Formula & Space group & System & Method & Remark & Result \\
\hline
AlI$_2$* → AlI* + I* on Al/Cu-terminated η2-CuAl(001) (axes b < c < a) & - & - & harmonic transition-state theory on rev-vdW-DF2 & this method missed its lab check on barriers & log10 of the forward rate constant in s⁻¹ (200 °C) 11.1; log10 of the forward rate constant in s⁻¹ (300 °C) 11.3; log10 of the forward rate constant in s⁻¹ (400 °C) 11.5; log10 of the backward rate constant in s⁻¹ (300 °C, per site at unit coverages) 10.0 \\
SiHCl(CH$_3$)$_2$ + BH$_3$ → SiH$_2$ClCH$_3$ + BH$_2$CH$_3$ (gas-phase ligand exchange) & - & - & ωB97M-V//ωB97X-D3(BJ) & not checked against measurements & reaction enthalpy at 298 K -3.2 kJ/mol; Gibbs energy of reaction at 100 °C and 1 bar -11.5 kJ/mol; Gibbs energy of reaction at 200 °C and 1 bar -13.6 kJ/mol; Gibbs energy of reaction at 300 °C and 1 bar -15.7 kJ/mol; Gibbs energy of reaction at 400 °C and 1 bar -17.6 kJ/mol \\
amorphous In-Ga-Zn-O (In:Ga:Zn = 10:1:1) & - & O atom (neighbours Ga at 1.89 Å (which has 4 O), In at 2.13 Å (5 O), In at 2.19 Å (6 O)), melt-quench model no. 5, without defects, 1 eV smearing, energy calibration from the experimental ZnO peak position & r2SCAN with a full core hole & not checked against measurements; a learned potential made the glass & peak cross-section of the O K-edge absorption (1st of 3 peaks) 0.90 Mb; peak cross-section of the O K-edge absorption (2nd of 3 peaks) 0.95 Mb; peak cross-section of the O K-edge absorption (3rd of 3 peaks) 0.38 Mb \\
amorphous gallium zinc oxide with an atomic Ga:Zn ratio of 5:1 & - & Ga atom (bonded to 4 O; 2.88 Å from the defect) at an O vacancy (charge +2; the missing O was bonded to 3 Ga; nearest metals Ga at 2.3 Å, Ga at 2.3 Å, Ga at 2.9 Å, Ga at 3.0 Å and Zn at 3.3 Å) & r²SCAN & such values missed their lab check; a learned potential made the glass; includes a lasting rearrangement of the glass & quadrupole coupling C_Q of ⁷¹Ga -14.2 MHz; field-gradient asymmetry η 0.71 \\
C & Fd-3m & Ag on C's site, charge +2, spin 1/2, about C3v symmetry, nucleus: C with 4 C at 1.52 to 1.55 Å, 2.25 Å from the atom with the most spin, mean of 3 alike & r2SCAN on HSE06 geometries & in a test radical the isotropic part was over 25% off the all-electron value & isotropic ¹³C hyperfine coupling a 38.9 MHz; axial ¹³C hyperfine coupling b (A∥ = a + 2b) 5.46 MHz \\
the gas-phase ligand exchange Pt(acac)2 + AlI3 → Pt(acac)I + Al(acac)I2 & - & acac: acetylacetonate & ωB97M-V//ωB97X-D3(BJ) & not checked against measurements; a far lower saddle may exist & activation enthalpy at 298 K (from separated reactants, singlet path) -11.1 kJ/mol \\
amorphous In-Ga-Zn-O (In:Ga:Zn = 2:3:1) & - & In atom (bonded to 5 O; 3.33 Å from the defect) at an O vacancy (charge 0; the missing O was bonded to 1 In and 2 Ga; nearest metals In at 1.3 Å, Ga at 1.8 Å, Ga at 2.4 Å, In at 3.3 Å and Zn at 3.5 Å) & r²SCAN & not checked against measurements; a learned potential made the glass; with the core hole its sign may differ & initial-state In 1s binding-energy shift (relative to its element's mean in the defect-free film) 0.11 eV; initial-state In 1s binding-energy shift (relative to the same atom without the defect) 0.09 eV \\
ordered Hf$_{0.5}$Zr$_{0.5}$O$_2$ & Pc & substitutional silicon on the hafnium site complexed with substitutional tantalum on the hafnium site, polar orthorhombic phase, Hf and Zr in alternate (001) planes, charge 0, spin 1/2, about C1 symmetry, nucleus: Ta with 7 O at 1.95 to 2.39 Å, part of the defect and with the most spin & DD-PBE0 on HSE06 geometries & this charge is never the stable one & net spin on the atom (in its Voronoi cell) 0.662 electrons \\
GaF3(01-12) with one added GaF3 unit & - & reaction Ga* + 3 F* + 2 C2H6(g) → GaF(C2H5)2(g) + 2 HF(g) at the added Ga atom (originally bonded to 6 F), 2.01 nm² cell & rev-vdW-DF2//r2SCAN+rVV10 & r2SCAN+rVV10 missed its lab check on which materials etch & overall reaction energy per atom removed 3.74 eV \\
gallium nitride & P6$_3$mc & Ga-site Ti at an a-type TED, Burgers vector 1/3⟨11-20⟩, line along [0001], glide plane (1-100), core structure: 8 ring, one defect per 10.4 Å of line & HSE06 on r2SCAN geometries & the same calculation in r2SCAN missed its lab check in Si; the clean core has a lower form, which was corrected for; the core shifts or is rebuilt, so it depends on the defects' spacing & binding energy to the dislocation (positive if they attract, Fermi level 0.65 eV above the valence band) 0.89 eV; binding energy to the dislocation (positive if they attract, Fermi level 2.84 eV above the valence band) 1.83 eV \\
amorphous In-Ga-Zn-O (In:Ga:Zn = 2:1:2) & - & O atom (bonded to 3 In and 1 Zn; 2.93 Å from the defect) at an O vacancy (charge +2; the missing O was bonded to 3 In; nearest metals In at 2.3 Å, In at 2.4 Å, In at 2.5 Å, Zn at 3.2 Å and In at 3.4 Å) & HSE06 on r2SCAN geometries & such values missed their lab check; a learned potential made the glass; includes a lasting rearrangement of the glass; the sign means little, as η is near 1 & quadrupole coupling C_Q of ¹⁷O 2.41 MHz \\
amorphous In-Ga-Zn-O (In:Ga:Zn = 1:4:1) & - & Ga atom (neighbours O at 1.90, 1.95, 1.95 and 2.04 Å; H at 1.70 Å; nearest metal Zn at 2.84 Å; 1.7 Å from the defect) at an O vacancy holding one H (charge +1; as H on metal; the missing O was bonded to 1 In, 1 Ga and 1 Zn; nearest metals Ga at 2.1 Å, Zn at 2.1 Å, In at 2.7 Å, Ga at 2.7 Å and Zn at 3.1 Å) & HSE06 ΔSCF on r2SCAN geometries & not checked against measurements; a learned potential made the glass; without the cell's charged background, about 0.2 eV higher per unit of positive charge & core-level Ga 2p binding-energy shift (relative to its element's mean in the defect-free film) -0.05 eV \\
titanium cluster (n = 2) on a bare NiAl(110) substrate & - & lowest-energy flat-lying configuration & r2SCAN+rVV10 & - & shortest Ti-Ti distance within the cluster 3.17 Å; shortest distance to a surface Ni atom 2.45 Å; net Bader charge on the cluster 1.44 e; net Hirshfeld spin moment on the cluster 3.8 μB; adhesion energy against the free cluster frozen in this shape (positive if bound) 6.69 eV \\
molybdenum disilicide & I4/mmm & substitutional rhodium on the silicon site & r²SCAN & - & Bader charge of Rh -0.82 e; magnetic moment of Rh 0 μB; relaxation volume 4.7 Å³; shortest Rh-Si distance 2.47 Å; shortest Rh-Mo distance 2.65 Å \\
H transfer to the surface (SiHCl$_3$* → SiCl$_3$* + H*) on the Si-terminated NiSi$_2$(111) slab with a preadsorbed Ni layer of 15.6 atoms nm⁻² & - & slab cell with a surface area of 1.15 nm² & RPBE//rev-vdW-DF2 & only an estimate, as no saddle converged; a reactant or product has no intact minimum & reverse activation barrier from the separately adsorbed products 0.06 eV; energy of the transition state relative to the gas-phase reactant -0.49 eV; energy of the transition state less that on the clean surface, both relative to the gas -1.39 eV \\
clean (010) face of orthorhombic NiSi (Pnma, shortest axis b) & - & C atom (bonded to N and 3 C; C-N 1.49 Å, C-C 1.53 Å) of intact adsorbed SiH2(NHtBu)2, surface coverage 0.44 nm⁻² & r2SCAN ΔSCF on r2SCAN+rVV10 geometries & not checked against measurements; the thin slab distorts; the surface is metastable, as it has a lower form & core-level C 1s binding-energy shift (relative to C bonded to N and 3 C in gaseous SiH2(NHtBu)2, after adding the adsorbate-free surface's work function) -0.17 eV; initial-state part of the C 1s shift (relative to C bonded to N and 3 C in gaseous SiH2(NHtBu)2, after adding the adsorbate-free surface's work function) 1.24 eV; final-state (screening) part of the C 1s shift (relative to C bonded to N and 3 C in gaseous SiH2(NHtBu)2, after adding the adsorbate-free surface's work function) -1.41 eV \\